[rev-vdW-DF2] As in place of one Mo atom in the top plane of the stepped Mo(321) surface: perpendicular height of arsenic measured from the outermost atoms of the clean surface = 0.17 Å, displacement Δr of As from its nominal lattice site = 0.21 Å, shortest d(As–Mo) = 2.67 Å, partial charge on As from Bader analysis = -0.71 e, maximum host-atom displacement = 0.10 Å
[rev-vdW-DF2] one arsenic atom incorporated on the cobalt sublattice of CoSi at 0.9 Å below the Co/Si-terminated (100) face, As shifts off the site during geometry optimization: perpendicular height of arsenic measured from the outermost atoms of the clean surface = 1.03 Å, displacement Δr of As from its nominal lattice site = 1.91 Å, shortest d(As–Si) = 2.43 Å, shortest d(As–Co) = 2.54 Å, partial charge on As from Bader analysis = -0.24 e, maximum host-atom displacement = 0.22 Å
[rev-vdW-DF2] one arsenic atom incorporated on the aluminum sublattice of Al₃Sc at 4.9 Å below the Al/Sc-terminated (111) face: perpendicular height of arsenic measured from the outermost atoms of the clean surface = -4.94 Å, displacement Δr of As from its nominal lattice site = 0.03 Å, shortest d(As–Sc) = 2.77 Å, shortest d(As–Al) = 2.96 Å, partial charge on As from Bader analysis = -1.38 e, maximum host-atom displacement = 0.13 Å
[rev-vdW-DF2] As in place of one Ni atom 0.2 Å below the Al/Ni-terminated NiAl(110) surface, As relaxes off the site: perpendicular height of arsenic measured from the outermost atoms of the clean surface = 1.16 Å, displacement Δr of As from its nominal lattice site = 1.54 Å, shortest d(As–Ni) = 2.50 Å, shortest d(As–Al) = 2.54 Å, partial charge on As from Bader analysis = -1.01 e, maximum host-atom displacement = 0.10 Å
[rev-vdW-DF2] one arsenic atom incorporated in MnP-type RhSi at the silicon lattice site 2.6 Å below the (011) surface terminated by silicon, b < a < c setting: perpendicular height of arsenic measured from the outermost atoms of the clean surface = -2.49 Å, displacement Δr of As from its nominal lattice site = 0.06 Å, shortest d(As–Rh) = 2.42 Å, shortest d(As–Si) = 2.74 Å, partial charge on As from Bader analysis = 0.23 e, maximum host-atom displacement = 0.19 Å
[rev-vdW-DF2] As_Ir defect 0.6 Å beneath the Si-terminated (011) surface of IrSi, arsenic atom shifts off its nominal site on relaxing, crystal axes b < a < c: perpendicular height of arsenic measured from the outermost atoms of the clean surface = 0.84 Å, displacement Δr of As from its nominal lattice site = 1.57 Å, shortest d(As–Ir) = 2.42 Å, shortest d(As–Si) = 2.50 Å, partial charge on As from Bader analysis = -0.01 e, maximum host-atom displacement = 0.38 Å
[rev-vdW-DF2] hexagonal MoSi₂(101̄1) surface (Si-terminated) containing one As-on-Mo point defect at a depth of 1.2 Å, As shifts off the site during geometry optimization (remark: a host atom moved far off its site; metastable, as the impurity lies lower away from the site): perpendicular height of arsenic measured from the outermost atoms of the clean surface = 0.70 Å, displacement Δr of As from its nominal lattice site = 1.97 Å, shortest d(As–Si) = 2.41 Å, partial charge on As from Bader analysis = -0.48 e, maximum host-atom displacement = 1.36 Å
[rev-vdW-DF2] As in place of one Pt atom 4.6 Å below the Pt(111) surface: perpendicular height of arsenic measured from the outermost atoms of the clean surface = -4.36 Å, displacement Δr of As from its nominal lattice site = 0.22 Å, shortest d(As–Pt) = 2.63 Å, partial charge on As from Bader analysis = 0.57 e, maximum host-atom displacement = 0.04 Å